## Nb3VN5 (space group Cm)
TM results
density of states within about 0.2 eV of the Fermi level: 0.323 states/eV per atom

## S3W2 (space group P21/m), (001) plane strained biaxially by +1%
HSE06 results
density of states within about 0.2 eV of the Fermi level: 0.150 states/eV per atom

## Ag3CrH6 (space group C2/m)
GAM results
largest spin moment on one atom: 3.187 μB

## In6MgSc (space group P4/mmm)
r²SCAN results
density: 6.716 g/cm³
mean distance to the nearest neighbour: 3.208 Å
lattice constant a: 6.438 Å
lattice constant c: 4.523 Å
mean distance from the In site to its 12 nearest neighbours: 3.212 Å

## ordered W1.5Mo1.5Pt (space group P-4m2), (001) plane strained biaxially by +2.4%
PBEsol results
calculated band gap: 0.0 eV

## GeO3Zr (space group R3m)
LDA results
remark: without LO-TO splitting
highest zone-center phonon frequency: 655 cm⁻¹

## UPtCu4 (space group F-43m)
PBEsol results
remark: without LO-TO splitting
highest zone-center phonon frequency: 328 cm⁻¹

## AsBiLu4Sb2 (space group R3m), ordered, space group R3m, 30% unlike pairs
PET-OMAD-S (machine-learned potential) results
remark: doubtful: it relaxed to a cell whose proportions differ from the given one's by over 8%
transverse speed of sound in a polycrystal: 1.437 km/s
elastic Debye temperature: 160.8 K